Simulation summary

We ran r²SCAN+rVV10 with HSE06 band edges on C2/m TaSb2(20-1) on Imma Zn2SnO4(010) [spinel (110)] (remark: this method failed a lab check: a barrier's change between two metals on one substrate) and found that its n-type Schottky barrier height is 0.0230 eV and its p-type Schottky barrier height is 2.79 eV. When monolayer GeH stacked on monolayer BiBrTe is calculated with HSE06 with r²SCAN's spin-orbit shift, the calculated bandgap of BiBrTe is 1.41 eV and the calculated bandgap of GeH is 1.95 eV. We ran r²SCAN+rVV10 on ZnGa2O4(100) on a GaAs(100) substrate, fit 2 and found that its shortest distance across the interface is 1.89 Å. We ran r²SCAN+rVV10 on ScAl3N4(010) [wurtzite (11-20)] on a CaGeN2(100) substrate and found that its ideal work of separation (W_sep) is 1.93 J/m2, its shortest distance across the interface is 1.86 Å and its interface dipole potential is -0.908 eV. When In(101) on a Co2AlSi2(01-11) substrate, fit 3 is calculated with r²SCAN+rVV10, the ideal work of separation (W_sep) is 1.88 J/m2, the shortest distance across the interface is 2.60 Å and the contact potential difference (CPD) is -0.738 eV. When YAlO3(001) on top of Si(110) is calculated with r²SCAN+rVV10 with HSE06 band edges, the valence band offset (YAlO3 relative to Si) is -4.52 eV and the conduction band offset (YAlO3 relative to Si) is 1.72 eV. When F-43m GaSb(110) on P212121 GeF2(011) is calculated with r²SCAN+rVV10, the ideal work of separation (W_sep) is 0.232 J/m2, the shortest distance across the interface is 2.02 Å and the interface dipole potential is -0.0441 eV. We ran r²SCAN+rVV10 on AlAs(100) on an InAs(110) substrate and found that its ideal work of separation (W_sep) is 1.02 J/m2, its shortest distance across the interface is 2.43 Å and its interface dipole potential is 0.866 eV. When Ag(111) on a Cu3Ge(001) substrate is calculated with r²SCAN+rVV10, the ideal work of separation (W_sep) is 2.11 J/m2, the shortest distance across the interface is 2.63 Å and the contact potential difference (CPD) is -0.122 eV. We ran r²SCAN+rVV10 on Al(100) on an Yb3Si5(10-10) substrate and found that its ideal work of separation (W_sep) is 1.71 J/m2 and its shortest distance across the interface is 2.48 Å. We ran r²SCAN+rVV10 with HSE06 band edges on monolayer WS2 stacked on monolayer HfNCl (remark: this method failed a lab check: barrier for holes) and found that its valence band offset (HfNCl relative to WS2) is -1.62 eV. We ran r2SCAN on amorphous SiO2/HfO2 with an oxide layer of 75% Sr and 25% Na (remark: a learned potential made the glass) and found that its threshold-voltage change (ΔVTH) is -1.18 V, its thickness added by the inserted layer is 2.31 Å and its energy relative to the crystalline oxide, normalised per cation is -1.15 eV. When HfS2(0001) on top of YCuO2(11-20) is calculated with r²SCAN+rVV10 with HSE06 band edges, the valence band offset (HfS2 relative to YCuO2) is -0.836 eV and the conduction band offset (HfS2 relative to YCuO2) is -2.92 eV. When hexagonal NbN(10-12) on a Mo3Al2C(100) substrate is calculated with r²SCAN+rVV10, the shortest distance across the interface is 1.94 Å. We ran r²SCAN+rVV10 with HSE06 band edges on GaAs(110) on top of In6S7(100) and found that its valence band offset (GaAs relative to In6S7) is -0.260 eV and its conduction band offset (GaAs relative to In6S7) is 0.341 eV. We ran r²SCAN+rVV10 with HSE06 band edges on Pm-3m TiTc(110) on Pbca PdSe2(001) (remark: this method failed a lab check: a barrier's change between two metals on one substrate) and found that its p-type Schottky barrier height is 0.351 eV. We ran r²SCAN+rVV10 on Al(110) on a BaNb4O6(100) substrate, fit 4 and found that its ideal work of separation (W_sep) is 2.01 J/m2, its shortest distance across the interface is 1.88 Å and its contact potential difference (CPD) is 0.869 eV. When ZnF2(100) on top of InI(010) is calculated with r²SCAN+rVV10 with HSE06 band edges, the valence band offset (ZnF2 relative to InI) is -5.48 eV and the conduction band offset (ZnF2 relative to InI) is -0.744 eV. We ran r²SCAN+rVV10 with HSE06 band edges on the LaPd3(111)/Ba4Ta2O9(0001) interface (remark: this method failed a lab check: a barrier's change between two metals on one substrate) and found that its n-type Schottky barrier height is 1.84 eV and its p-type Schottky barrier height is 3.76 eV. We ran r²SCAN+rVV10 on monolayer MoS2 on Sb(0001) and found that its unrelaxed work of adhesion is 0.267 J/m2, its interlayer distance is 3.39 Å, its contact work function is 4.23 eV and its change in vacuum level upon adsorption of the 2D material is 0.203 eV. We ran r²SCAN+rVV10 with HSE06 band edges on the Pd(100)/Sr2TiO4(001) interface (remark: this method failed a lab check: a barrier's change between two metals on one substrate) and found that its n-type Schottky barrier height is 0.845 eV and its p-type Schottky barrier height is 2.69 eV. We ran a dielectric-dependent hybrid+SOC on the junction between β-(AlxGa1−x)2O3 (x = 0.25) and β-AlGaO3, (−201) orientation, at the in-plane lattice constant of β-Al1.25Ga0.75O3 and found that its conduction band offset (β-AlGaO3 relative to β-Al0.5Ga1.5O3) is 0.525 eV, its calculated bandgap of β-Al0.5Ga1.5O3 is 5.70 eV and its calculated bandgap of β-AlGaO3 is 6.39 eV. When Ag(110) on a CdAs2(100) substrate, fit 3 is calculated with r²SCAN+rVV10 (remark: this method failed a lab check: work of separation), the ideal work of separation (W_sep) is 1.36 J/m2. When GaAs(110) on a SrCl2(110) substrate is calculated with r²SCAN+rVV10, the ideal work of separation (W_sep) is 0.323 J/m2, the shortest distance across the interface is 2.37 Å and the interface dipole potential is 1.39 eV.